Crystal  Symmetry  System  Theory  Result
N3 Pa1 Sr2  C2/m  -  r2SCANh  volume per atom 17.2 Å^3/atom
Mg2 S1 Se7 Sn3  P2<sub>1</sub>3  -  HSE06  calculated energy band gap 1.38 eV
YSnS2I  Pnma  -  HSE06  calculated direct band gap 2.48 eV; calculated E<sub>g</sub> (with SOC) 2.40 eV
YW2MoO8  P2/c  -  r2SCAN+U  volume per atom 12.3 Å^3/atom
InGaTe2  C2/c  -  HSE06  calculated direct band gap 0.95 eV; calculated E<sub>g</sub> (with SOC) 0.85 eV
F16 Se1 W3  P1  Va<sub>W</sub><sup>0</sup>, W-rich  r²SCAN  defect formation energy 4.85 eV
Mg1 Mo3 N4  P6<sub>3</sub>mc  -  PBEsol  calculated density 7.70 g/cc; formation energy with respect to competing phases 228 meV atom⁻¹; DOS at E<sub>F</sub> 0.37 per eV per atom
Na<sub>8</sub>Li<sub>2</sub>H(CH<sub>3</sub>)(CN<sub>2</sub>)<sub>4</sub>  P-1  -  r2SCAN+rVV10  net spin moment 0.00 μB per atom
MoOsIr3  C2/m  no spin  r²SCAN  formation energy per atom -0.26 eV per atom
O6 Rb3 Te1 Y1  R-3c  -  r²SCAN  calculated energy band gap 2.89 eV
Co7 Ge2  C2/m  -  r²SCAN  formation energy per atom 0.05 eV per atom
Co2 N1 Pt2  I4/mmm  -  r²SCAN  formation energy per atom 0.12 eV per atom